Calculated properties

According to r2SCAN+rVV10, a film of BaMg$_{2}$P$_{2}$ (0001) (P-3m1) on La$_{2}$O$_{3}$ (110) (Ia-3) has an ideal work of separation (W$_{sep}$) of 1.19 J/m2, a shortest film–substrate distance of 1.96 Å and an interface dipole (ID) of 1.65 eV.
At the r2SCAN+rVV10 level, a film of CoSn$_{2}$ (110) (I4/mcm) on InGaSb$_{2}$ (001) (P-4m2) [zincblende (100)] (remark: this method failed a lab check: work of separation) shows an ideal work of separation (W$_{sep}$) of 1.30 J/m2.
At the r2SCAN+rVV10 with HSE06 band edges level, TaB$_{2}$ (0001) (P6/mmm)/ZnSe (110) (F-43m) (remark: this method failed a lab check: a barrier's change between two metals on one substrate) shows a barrier height Φ$_{Bn}$ of 0.22 eV and a barrier height Φ$_{Bp}$ of 2.12 eV.
At the r²SCAN level, WSi2 on Ge(111) shows an interfacial energy of 1.77 J/m2.
At the r2SCAN+rVV10 level, a film of Ga$_{4}$GeO$_{8}$ (20-1) (C2/m) on MgB$_{4}$ (100) (Pnma) shows an ideal work of separation (W$_{sep}$) of 0.91 J/m2, a shortest film–substrate distance of 1.97 Å and an interface dipole (ID) of 1.25 eV.
According to r2SCAN+rVV10, a film of V$_{2}$B$_{3}$ (111) (Cmcm) on Bi$_{2}$Te$_{3}$ (0001) (R-3m) (remark: this method failed a lab check: work of separation) has an ideal work of separation (W$_{sep}$) of 0.78 J/m2.
At the r2SCAN+rVV10 level, a film of Ag$_{3}$Sn (100) (Pmmn) on AlGaN$_{2}$ (010) (Pmc2$_{1}$) [wurtzite (10-10)] (remark: this method failed a lab check: work of separation) shows an ideal work of separation (W$_{sep}$) of 1.58 J/m2.
According to r2SCAN+rVV10, R-3m Bi(0001) on Fd-3m Si(111) has a shortest film–substrate distance of 2.80 Å.
According to r2SCAN+rVV10 with HSE06 band edges, Si$_{2}$N$_{2}$O (110) (Cmc2$_{1}$) on GeO$_{2}$ (100) (P4$_{2}$/mnm) has a valence-band offset (Si$_{2}$N$_{2}$O minus GeO$_{2}$) of 2.02 eV and a conduction-band offset (Si$_{2}$N$_{2}$O minus GeO$_{2}$) of 4.92 eV.
According to r2SCAN+rVV10 with HSE06 band edges, the NaF (110)–Hf (0001) interface has a barrier height Φ$_{Bn}$ of 1.64 eV.
At the r2SCAN+rVV10 level, a film of Ni$_{2}$Ge (101) (Pnma) on La$_{2}$Si$_{2}$O$_{7}$ (001) (P2$_{1}$/c) shows a shortest film–substrate distance of 1.95 Å and an interface dipole (ID) of 0.86 eV.
According to HSE06 + spin-orbit coupling, the interface of GaSb$_{0.875}$As$_{0.125}$ with Al$_{0.8125}$In$_{0.1875}$As, (001) orientation, at the in-plane lattice constant of InP has a conduction-band offset (Al0.8125In0.1875As minus GaSb0.875As0.125) of -0.053 eV, a valence-band offset (GaSb0.875As0.125 minus Al0.8125In0.1875As) of 1.147 eV, a computed bandgap of GaSb0.875As0.125 of 0.659 eV and a computed bandgap of Al0.8125In0.1875As of 1.753 eV.
At the r2SCAN with HSE06 band edges level, crystalline Tc on amorphous Al2O3 (remark: a learned potential made the glass; doubtful) shows a barrier height Φ$_{Bp}$ of 4.019 eV.
According to r2SCAN+rVV10, CuZn(110) on TiC(110) (rock salt structure) has an interlayer distance at the interface of 1.86 Å.
At the r2SCAN+rVV10 level, a film of LaAlO$_{3}$ (10-14) (R-3c) (distorted by relaxation) on W (110) (Im-3m) (remark: this method missed its lab check) shows a static dielectric constant ε$_{⊥}$ of the film perpendicular to its plane of 25.5.
According to r²SCAN, largely disordered ScTc/a-ZrO$_{2}$, interfacial oxygen 7 nm⁻² (remark: a learned potential made the glass; this method failed its lab check) has an effective work function (EWF) of 3.427 eV.